Calculated properties

formula, symmetry, method, m_e* [m_e]
F3InMg, No. 221, DFT-PBEsol, 0.39
Mg3STe3Zn, No. 25, DFT-r2SCAN, 0.22
Cl2O2Sn2Zn, No. 12, r2SCAN+rVV10, 0.46
ordered Sr0.75Ca0.25O, No. 215, r2SCAN+D4, 0.42
Ba2HFI2, P-4m2, DFT-r2SCAN, 0.53
Mg2HgS3, Cc, DFT (LDA), 0.21
AgO2Rb5Te, No. 123, DFT-PBEsol, 0.48
AlCu2GaSe2Te2, No. 5, DFT-r2SCAN, 0.12